Calculated properties

the gas-phase reaction [Ti(vinyl)4]2 → 2 Ti(vinyl)4 | ωB97M-V//PBE0-D3(BJ) (remark: not checked against measurements) | dissociation enthalpy at 298 K 33.4 kJ/mol | ΔG (298 K, 1 bar) -47 kJ/mol | ΔG (500 K, 1 bar) -97 kJ/mol | ΔG (700 K, 1 bar) -144 kJ/mol